## TiZr5N6 [#123]
PBEsol+DMFT results
long-time d-shell moment in the paramagnet (maximum over sites): 0.149 μB
maximum short-time (τ = 0) d-shell moment: 1.425 μB
quasi-particle mass in units of the bare band mass: 1.074

## CoZn2Al6 [#189]
PBEsol+DMFT results
long-time d-shell moment in the paramagnet (maximum over sites): 0.168 μB
maximum short-time (τ = 0) d-shell moment: 1.315 μB
quasi-particle mass in units of the bare band mass: 1.118

## AgCoP [#216]
PBEsol+DMFT results
long-time d-shell moment in the paramagnet (maximum over sites): 0.656 μB
maximum short-time (τ = 0) d-shell moment: 1.567 μB
quasi-particle mass in units of the bare band mass: 1.941

## CoNi5 [#123], ε_[110] = -1.6%, uniaxial
PBEsol+DMFT results
long-time d-shell moment in the paramagnet (maximum over sites): 1.148 μB
maximum short-time (τ = 0) d-shell moment: 1.719 μB
quasi-particle mass in units of the bare band mass: 2.411

## W2IrRu [Cmmm]
PBEsol+DMFT results
long-time d-shell moment in the paramagnet (maximum over sites): 0.102 μB
maximum short-time (τ = 0) d-shell moment: 1.527 μB
quasi-particle mass in units of the bare band mass: 1.061

## Ca2CuS3 [#71]
PBEsol+DMFT results
long-time d-shell moment in the paramagnet (maximum over sites): 0.019 μB
maximum short-time (τ = 0) d-shell moment: 0.485 μB
quasi-particle mass in units of the bare band mass: 1.015

## V3P [#223]
PBEsol+DMFT results
long-time d-shell moment in the paramagnet (maximum over sites): 0.094 μB
maximum short-time (τ = 0) d-shell moment: 1.832 μB
quasi-particle mass in units of the bare band mass: 1.238

## Mg2CoSn [P63/mmc]
PBEsol+DMFT results
long-time d-shell moment in the paramagnet (maximum over sites): 0.202 μB
maximum short-time (τ = 0) d-shell moment: 1.323 μB
quasi-particle mass in units of the bare band mass: 1.373

## VMoN [#129]
PBEsol+DMFT results
long-time d-shell moment in the paramagnet (maximum over sites): 0.206 μB
maximum short-time (τ = 0) d-shell moment: 1.759 μB
quasi-particle mass in units of the bare band mass: 1.256

## IrCoAl2 [Fm-3m]
PBEsol+DMFT results
long-time d-shell moment in the paramagnet (maximum over sites): 0.246 μB
maximum short-time (τ = 0) d-shell moment: 1.353 μB
quasi-particle mass in units of the bare band mass: 1.426

## CaRh2Zn2B [#123]
PBEsol+DMFT results
long-time d-shell moment in the paramagnet (maximum over sites): 0.010 μB
maximum short-time (τ = 0) d-shell moment: 1.116 μB
quasi-particle mass in units of the bare band mass: 1.029

## NbVSi [#129]
PBEsol+DMFT results
long-time d-shell moment in the paramagnet (maximum over sites): 0.114 μB
maximum short-time (τ = 0) d-shell moment: 1.808 μB
quasi-particle mass in units of the bare band mass: 1.176